At the r²SCAN level, Ti₄C₂GeZn (P-6m2, No. 187) (keeping the Ti₄C₂GeSn lattice) shows a resistivity ρ at 300 K of 30.2 micro-ohm cm.
According to GGA-PBEsol, SrAl (R-3m, No. 166) has a resistivity ρ at 300 K of 34.4 micro-ohm cm.
At the GGA-PBEsol level, CaLaIrZn (Amm2) shows a resistivity ρ at 300 K of 41.0 micro-ohm cm.
At the r²SCAN level, RhCu (P4mm, No. 99) shows a resistivity ρ at 300 K of 17.3 micro-ohm cm.